First-principles data

tetragonal PdMg2Sc2 in I4/mmm | DFT (r2SCAN) | volume-normalized absorption cross section of a small nanosphere in water (400–700 nm): 23 μm²/μm³ | volume-normalized absorption cross section of a small nanosphere in water (700–1350 nm): 5.5 μm²/μm³
hexagonal SnSc4GeC2 in P-6m2 | DFT (r2SCAN) | volume-normalized absorption cross section of a small nanosphere in water (400–700 nm): 19 μm²/μm³ | volume-normalized absorption cross section of a small nanosphere in water (700–1350 nm): 5.2 μm²/μm³
tetragonal Bi3Pd4MgSr2 in P-4m2 | r²SCAN+rVV10 | volume-normalized absorption cross section of a small nanosphere in water (400–700 nm): 26 μm²/μm³ | volume-normalized absorption cross section of a small nanosphere in water (700–1350 nm): 7.6 μm²/μm³
orthorhombic Sn5In2Mg in Imm2 | DFT (r2SCAN) | volume-normalized absorption cross section of a small nanosphere in water (400–700 nm): 4.7 μm²/μm³ | volume-normalized absorption cross section of a small nanosphere in water (700–1350 nm): 1.2 μm²/μm³
orthorhombic PtNiCoTi in Pmmm | DFT (r2SCAN) | volume-normalized absorption cross section of a small nanosphere in water (400–700 nm): 6.9 μm²/μm³ | volume-normalized absorption cross section of a small nanosphere in water (700–1350 nm): 1.6 μm²/μm³
LaCuPO in P4/nmm | DFT (r2SCAN) | volume-normalized absorption cross section of a small nanosphere in water (400–700 nm): 7.0 μm²/μm³ | volume-normalized absorption cross section of a small nanosphere in water (700–1350 nm): 14 μm²/μm³
hexagonal Rh6SrP4 in P-6m2 | DFT (r2SCAN) | volume-normalized absorption cross section of a small nanosphere in water (400–700 nm): 12 μm²/μm³ | volume-normalized absorption cross section of a small nanosphere in water (700–1350 nm): 5.1 μm²/μm³
orthorhombic Sn2Ni2Mg in Pmmn | DFT (r2SCAN) | volume-normalized absorption cross section of a small nanosphere in water (400–700 nm): 18 μm²/μm³ | volume-normalized absorption cross section of a small nanosphere in water (700–1350 nm): 5.7 μm²/μm³
tetragonal AlIr4 in I4/m | DFT (r2SCAN) | volume-normalized absorption cross section of a small nanosphere in water (400–700 nm): 7.4 μm²/μm³ | volume-normalized absorption cross section of a small nanosphere in water (700–1350 nm): 2.3 μm²/μm³
tetragonal Pd3RhSr2Ge4 in P-4m2 | DFT (r2SCAN) | volume-normalized absorption cross section of a small nanosphere in water (400–700 nm): 32 μm²/μm³ | volume-normalized absorption cross section of a small nanosphere in water (700–1350 nm): 4.6 μm²/μm³
tetragonal InWRh2 in P4/mmm | DFT (r2SCAN) | volume-normalized absorption cross section of a small nanosphere in water (400–700 nm): 12 μm²/μm³ | volume-normalized absorption cross section of a small nanosphere in water (700–1350 nm): 3.8 μm²/μm³
tetragonal Al11ZnTi4 in P4mm | DFT (r2SCAN) | volume-normalized absorption cross section of a small nanosphere in water (400–700 nm): 12 μm²/μm³ | volume-normalized absorption cross section of a small nanosphere in water (700–1350 nm): 3.9 μm²/μm³